Computed values

With r²SCAN+D3, we obtain for antarcticite (CaCl₂·6H₂O) a formation energy of -1.33 eV atom⁻¹. When it is measured, the formation enthalpy is -623.15 kcal/mol for CaCl2(H2O)6 (single crystal, 298 K). With DFT (r2SCAN), we obtain for tetragonal Co1 La1 Mn1 Si2 (P4/nmm, no. 129) a formation energy of -0.65 eV atom⁻¹. With DFT (r2SCAN), we obtain for tetragonal Ac1 Al2 Si2 (P4/nmm, no. 129) a formation energy of -0.29 eV atom⁻¹. Calculations on tetragonal La1 Pt2 Sn2 (P4/nmm, no. 129) with DFT (PBE) yield a formation energy of -0.88 eV atom⁻¹.